Computed values

crystal	symmetry	case	method	volume per atom [Å^3/atom]
VSeO4	P21/c	no spin	r2SCAN	13
CdZnSn2O6	R3	+0.75% biaxial strain in the (10-10) plane	LDA	12
HfCoB$_2$	I$\bar{4}$m2	-	PBEsol	10
BaPbZr$_2$O$_6$	P4/mmm	+1% biaxial strain in the (001) plane	LDA	14
TaNbN	P4/nmm	-	PBEsol	13
MgSn$_2$O$_5$	Cmcm	-	SevenNet-0 (machine-learned potential)	14
In4Ga2Sb3As3	Cm	-	PBEsol	29
Rh2Au2CS	P4mm	-	rev-vdW-DF2	16
Li2AgHF2	P-3m1	+1.5% biaxial strain in the (0001) plane	PET-MAD-S 1.6 (machine-learned potential)	10
AgCu5Sn2	Pm	+1.5% uniaxial strain along [100]	LDA	14
SrHfSb2Se2	P4mm	-	WC	25
YAgO$_2$	P$\bar{6}$m2	started as P-6m2	MACE-MPA-0 (machine-learned potential)	16